Formula  Case  Functional  Result
Ge(111) with a single hydrogen atom chemisorbed on each first-layer germanium atom  etch step (*Ge)SiF3 + H2O(g) → *GeH + SiF3(OH)(g) (H2O breaking the last Si-Ge back bond), supercell cross-section 1.25 nm²  r2SCAN+rVV10  Si-O distance at the transition state (a bond that the reaction forms) 1.74 Å; Ge-H distance at the transition state (a bond that the reaction forms) 1.97 Å; oxygen–hydrogen separation in the transition state for the bond that breaks 1.11 Å; silicon–germanium separation in the transition state for the bond that breaks 3.00 Å; lower bound on the imaginary frequency of the transition state 665 cm^-1
β-Si3N4(0001) surface with 6.0 Cl atoms and 6.0 NH groups per nm²  etch step (*N)2(*NH)SiCl + H2O(g) → (*N)2SiCl(OH)···*NH2 (H2O adding across the Si-N back bond (to *NH)), supercell cross-section 1.50 nm²  r2SCAN+rVV10  Si-O distance at the transition state (a bond that the reaction forms) 1.88 Å; N-H distance at the transition state (a bond that the reaction forms) 1.24 Å; oxygen–hydrogen separation in the transition state for the bond that breaks 1.22 Å; lower bound on the imaginary frequency of the transition state 1010 cm^-1